With DFT (LDA), we obtain for polar orthorhombic (Pca21) ZrO2 with Si on 6.25% of the cation sites ((001) film at -1% biaxial strain, one quasi-random Zr30Si2O64 cell, single domain, axis 1 the long one and 3 along the polarization as counted from fluorite) (remark: not checked against measurements) an out-of-plane d33,f of a substrate-clamped film of -3.69 pm/V.

Calculations on an O atom (bonded to 4 In; 2.59 Å from the defect) at interstitial H (charge -1; as H on metal; nearest metals In at 1.8 Å, In at 2.6 Å, In at 2.7 Å, In at 3.0 Å and In at 3.1 Å) in amorphous In-Zn oxide (In:Zn = 5:1) with HSE06 on r2SCAN geometries (remark: such values missed their lab check; a learned potential made the glass; usually not the lowest form at this charge) yield a ¹⁷O quadrupole coupling constant (C_Q) of -2.60 MHz.

With DFT-HSE06, we obtain for a single H trapped at an O vacancy in amorphous In–Ga–O with an In:Ga cation ratio of 3:1 (avg. over sites) (remark: a learned potential made the glass; not checked against measurements; leaves out levels buried in the valence band, so may be too shallow; some of its traps are shallow in r2SCAN, and may ionise in a larger cell) an E_d − E_C (filled KS defect level), q = -1 of -0.53 eV.

With rev-vdW-DF2//r2SCAN+rVV10, we obtain for the reaction [C5H4N]* + Mo(NtBu)2(NMe2)2 → NMe2* + [C5H4N]Mo(NtBu)2(NMe2)* (Mo(NtBu)2(NMe2)2 = bis(tert-butylimido)bis(dimethylamido)molybdenum) at a full inhibitor layer of pyridine (bound by pyridine → C5H4N* + ½ H2; 4.5 per nm²) on bare TiN(100) surface (1.78 nm² supercell) (remark: not checked against measurements; from a constrained structure, not a true saddle) an apparent activation energy relative to the separated reactants of 4.85 eV and an E_TS − E_IS, with the adsorbed state as initial state (IS) of 5.45 eV.

With r2SCAN+rVV10, we obtain for the reaction SiCl2(g) + CH3* → CH2(SiHCl2)* (insertion in a surface bond) at a surface C atom on otherwise H-passivated 4H-SiC(0001̄) (adjacent C-H group, surface supercell of 0.98 nm²) a difference in zero-point energy between the transition state and the adsorbed state of -0.09 eV, a zero-point vibrational energy (ZPVE) correction to the TS energy, relative to the separated reactants of -0.09 eV, a zero-point correction to E_ads before reaction of 0.00 eV and a difference in zero-point energy between the product and the separated reactants (product minus reactants) of -0.01 eV.

With rev-vdW-DF2//r2SCAN+rVV10, we obtain for an inhibitor layer of butanethiol (bound by BuSH + NH2* → C4H9S* + NH3) on (101) face of α-cristobalite (SiO₂) bearing 4.9 NH₂ groups per square nanometer (1.63 nm² supercell) (remark: r2SCAN+rVV10 missed its lab check on layers' densities and losses; the slab has a lower form; this layer may not form) a saturation coverage, until sites run out or further molecules gain over 0.5 eV less than the first of 4.9 molecules per nm².

With r2SCAN+rVV10, we obtain for the tetragonal P42/nmc phase of ZrO₂ with Al (12.5% of cation sites) and Ge (6.25% of cation sites), charge-balanced by vacancies on 3.12% of the O sublattice (cell and ions relaxed to zero stress, single Zr₂₆Al₄Ge₂O₆₂ SQS cell) (remark: not checked against measurements; the tetragonal cell is distorted, and is tetragonal only on average) a shortest cell edge in the pseudocubic setting of 5.035 Å, a pseudocubic lattice parameter b_pc, with a_pc ≤ b_pc ≤ c_pc of 5.043 Å and a longest edge of the pseudocubic cell of 5.180 Å.

Calculations on the gas-phase DEA reaction ReF₃ + e⁻ → ReF₂ + F⁻ with ωB97M-V//ωB97X-D3(BJ) (remark: not checked against measurements) yield a thermochemical threshold at 0 K of 1.49 eV.

With DFT-PBEsol, we obtain for a Clᵢ center in ZrAl intermetallic (Cmcm, no. 63) (remark: not checked against measurements) a formation energy above that of the most favorable Cl site, at the Zr-rich extreme where the formation energy of a native defect falls to zero of 1.12 eV, a formation energy above that of the most favorable Cl site, at the Al-rich extreme where the formation energy of a native defect falls to zero of 0.00 eV and a relative formation energy of Cl (most stable site = 0) at chemical potentials midway between the two limits of 0.55 eV.

With DFT-HSE06, we obtain for Ru on Hf's site in monoclinic HfO2 (P21/c) (charge -3, spin 1/2, about C1 symmetry, nucleus: O with 2 Hf at 1.93 to 1.94 Å, 3.13 Å from the atom with the most spin) (remark: this charge is never the stable one) a principal component of A(¹⁷O) with the smallest absolute value of -1.70 MHz, a principal component of A(¹⁷O) with the second-largest magnitude of -1.75 MHz, a ¹⁷O HFC principal value A_ii (greatest in magnitude) of -4.43 MHz and a core-polarization contribution to the ¹⁷O isotropic hyperfine coupling constant of 0.46 MHz.

Calculations on one Ga atom filling a monovacancy 4.6 Å beneath the Ru(101̄0) surface with RPBE on rescaled rev-vdW-DF2 geometries (remark: the same calculation in rev-vdW-DF2 missed its lab check on pure metals) yield a formation energy of substitutional Ga at the Ru site relative to GaH₃(g) − 3/2 H₂(g) and Ru(s) of -1.17 eV.

Calculations on a random atom in amorphous In-Ga oxide (In:Ga = 1:2) (defect-free) with LAK ΔSCF on r2SCAN geometries (remark: not checked against measurements; a learned potential made the glass) yield an In 3d BE shift vs. the defect-free film's In mean (highest of 4 sites) of 0.35 eV, a site-to-site variation (1σ) in the In 3d core-level shift across 4 sites of 0.21 eV, a mean O 1s core-level binding-energy shift over 16 sites (relative to the O mean in the defect-free film) of -0.03 eV, an O 1s BE shift vs. the defect-free film's O mean (lowest of 16 sites) of -0.64 eV, an O 1s BE shift vs. the defect-free film's O mean (highest of 16 sites) of 0.49 eV and a site-to-site variation (1σ) in the O 1s core-level shift across 16 sites of 0.36 eV.

Calculations on Zn and Hf co-doped wurtzite Al₀.₇₅Sc₀.₂₅N (4.17% and 4.17% of cation sites, respectively) (cell and ions relaxed to zero stress, single Al₃₂Sc₁₂Hf₂Zn₂N₄₈ SQS cell) with r2SCAN+rVV10 yield an average QTAIM atomic charge of Al of 2.49 e, an average QTAIM atomic charge of Hf of 2.32 e, an average QTAIM atomic charge of Sc of 1.89 e, an average QTAIM atomic charge of Zn of 1.08 e and an average QTAIM atomic charge of N of -2.28 e.

With rev-vdW-DF2//r2SCAN+rVV10, we obtain for HfCl4 adsorbed on a full inhibitor layer of 3-hexyne (bound by hexyne + H* → C6H11*; 2.7 per nm²), less one molecule per cell, on amorphous MoO₃ surface bearing 4.1 OH groups per square nanometer, a model of the native oxide on Mo metal (1.46 nm² supercell) (remark: not checked against measurements; one patch of a glass that a learned potential made) an energy change on adsorption of the intact molecule (negative if bound) of -0.86 eV.

Calculations on the reaction MoCp2H2 → MoH(C5H5)2* + H* (MoCp2H2 = bis(cyclopentadienyl)dihydridomolybdenum) at a full inhibitor layer of (dimethylamino)trimethylsilane (bound by SiMe3(NMe2) → SiC5H14N* + ½ H2; 2.0 per nm²) on bare (110) face of tungsten (lateral cell area 1.48 nm², under 10 Pa of gas) with transition-state theory on r2SCAN+rVV10 (remark: not checked against measurements; from a constrained structure, not a true saddle; the inhibitors move aside, over an unknown barrier; the top may be a constrained point on the way into the layer; with estimated vibrations) yield a base-10 logarithm of the per-site net rate in s⁻¹ at 150 °C, assuming no competing reactions of -7.2, a base-10 logarithm of the per-site net rate in s⁻¹ at 250 °C, assuming no competing reactions of -6.0 and a base-10 logarithm of the per-site net rate in s⁻¹ at 350 °C, assuming no competing reactions of -5.2.

Calculations on the removal of one surface atom as PtI2(g) on clean Pt(111) surface after uptake of 5.0 I atoms/nm² (0.80 nm² surface cell) with r2SCAN+rVV10 (remark: not checked against measurements; an upper bound) yield a minimum removal energy over the sites sampled, any ligands coming from the surface of 6.40 eV.

With DFT (LDA), we obtain for Mg-doped m-HfO₂ (P21/c), 6.25 cat% Mg, with 3.12% compensating O vacancies (cell and ions relaxed to zero stress, single Hf₃₀Mg₂O₆₂ SQS cell) (remark: not checked against measurements) a relative energy with respect to the ferroelectric Pca2_1 phase of -50.6 meV per formula unit.

Calculations on the gas-phase dissociative electron attachment e⁻ + MoO2Cl2 → MoO2Cl + Cl⁻ with B2GP-PLYP-D3(BJ)//ωB97X-D3(BJ) (remark: not checked against measurements) yield a thermochemical threshold at 0 K of 0.85 eV.

With RPBE//rev-vdW-DF2, we obtain for Al(N(CH₃)₂)* + H* → Al* + HN(CH₃)₂* on Al/Ni-terminated NiAl(110) (remark: this method puts whole depositions too far uphill) an energy change of the surface reaction, each species adsorbed on its own of 0.89 eV.

Calculations on an isolated neutral Sr–I atom pair (lowest electronic state found, unrestricted calculation) with scalar-relativistic CCSD(T) (remark: unlike r2SCAN's) yield a number of unpaired electrons (n_α − n_β) at r = 1.4 Å of 1.

With DFT-HSE06, we obtain for Be and Ge co-doped wurtzite AlN (8.33% and 8.33% of cation sites, respectively) (cell and ions relaxed to zero stress, single Al₄₀Be₄Ge₄N₄₈ SQS cell) a piezoelectrically stiffened longitudinal sound velocity along the c axis of 10.61 km s⁻¹.

Calculations on polar orthorhombic Hf₀.₂₅Zr₀.₇₅O₂ with Ge substituting for 6.25% of the cations (zero stress, one Zr₂₃Hf₇Ge₂O₆₄ SQS supercell, coherent switching path through the t-phase) with DFT (LDA) (remark: not checked against measurements) yield a ΔE_sw (switching barrier) of 25.6 meV per formula unit, an energy difference between the reversed and initial states at fixed dopant positions of 8.8 meV per formula unit and a half of the polarisation reversal 2P_s along the c-axis of 48.5 μC/cm².

Calculations on the reaction Al(CH3CH(CH2)CH3)2(CH3)* → Al(CH3CH(CH2)CH3)2* + CH3* on Al-terminated Al3Ti(110) with RPBE//rev-vdW-DF2 (remark: no saddle, as the path falls straight to the products; further bonds break past the saddle) yield a maximum energy along the proposed reaction path, relative to the gas-phase reactant of 0.38 eV.

Calculations on a Sb_Zn center in zincblende zinc(II) selenide with r2SCAN with HSE06 band edges yield a ZPL (h⁺ capture at q = 0) of 1.82 eV, a relaxation energy E_rel (hole capture, initial charge 0) of 0.53 eV, a mean phonon energy of the q → q + 1 hole-capture transition with q = 0 of 14 meV, a lower limit on the Huang–Rhys factor for hole capture by a center of charge 0 of 37.2, a ΔE_b (classical, nonradiative hole capture, q = 0) of 0.78 eV and an emission linewidth at 300 K for hole capture by the 0 charge state of 0.40 eV.

With HSE06-D3(BJ)//r2SCAN+rVV10 with a ωB97M-V cluster correction, we obtain for the reaction Si2Cl6(g) → Si2Cl5* + Cl* (dissociative adsorption) at the two atoms of one dimer (bare Si and bare Si) on otherwise H-terminated Si(001)-(2×1) (2.36 nm² supercell) (remark: r2SCAN+rVV10 missed its lab check on barriers) an E(TS) − E(adsorbed reactants) of 0.26 eV, an energy of the transition state with respect to the infinitely separated reactants of -0.40 eV, a reverse activation energy of 2.52 eV and an overall ΔE‡ (greatest rise from any state to any that follows it) of 0.26 eV.

Calculations on the etch step PF3(g) → F (on 1 Ga) + PF2 (on 1 Ga and 1 N) (PF3 breaking its P-F bond) on bare (101̄0) surface of GaN (0.99 nm² surface cell) with RPBE//r2SCAN+rVV10 (remark: not checked against measurements) yield an E(product) − E(separated reactants) of -1.13 eV.

Calculations on gaseous NH2Br (name: bromoamine) with ωB97M-V//ωB97X-D3(BJ) yield an energy change of the cation on relaxation from the neutral geometry of -0.65 eV.

Calculations on acetic acid adsorbed on hydroxylated monoclinic ZrO2(-111), with 4.5 bridging OH per nm² (adsorbed without dissociation, 0.75/nm²) with r2SCAN+rVV10 (remark: not checked against measurements; at best metastable, as a reacted form is lower in r2SCAN+rVV10; a bond of the surface opens) yield an adsorption energy E_ads (negative = exothermic) of -1.54 eV.

With DFT-HSE06, we obtain for a Si atom (bonded to 1 H at 1.49 Å and 3 Si at 2.31 to 2.36 Å; 0.9 Å into the Si from the interface) in a stack of (001)Si/SiO₂ structure (model no. 3) (remark: one small model of the interface) a silicon partial atomic charge (IAO scheme, ground state) of 0.04 e.

With HSE06-D3//r2SCAN+rVV10, we obtain for AlMe3 adsorbed on AlN(0001), with three F for every four top Al atoms (adsorbed without dissociation, 1.00/nm²) (remark: not checked against measurements; the slab has an unscreened polarization field; a bond of the surface opens) an adsorption energy with respect to half a free trimethylaluminium dimer of -3.08 eV.

With DFT-HSE06, we obtain for a V_Ga center in IGZO (P2/m, no. 10) (Ga and Zn arranged in rows, -2 charge state, total spin 1/2, symmetry close to Cs) (remark: this charge is never the stable one; a lower, rearranged state exists; the state is in doubt) a total net spin on gallium atoms of -0.01 electrons, a total net spin on indium atoms of 0.00 electrons, a total net spin on oxygen atoms of 0.99 electrons and a total net spin on zinc atoms of 0.01 electrons.

With HISS + transition-state theory with r2SCAN prefactors, we obtain for interstitial H in amorphous In-Ga-Zn oxide (In:Ga:Zn = 2:2:1) (168-atom sample no. 3) (remark: a learned potential made the glass; the activation energy is too high, to judge by measurements) an E_a of defect diffusion in charge state +1, 100–400 °C of 1.28 eV and a lg(D_0 / cm² s⁻¹), charge state +1, Arrhenius fit over 100–400 °C of -1.9.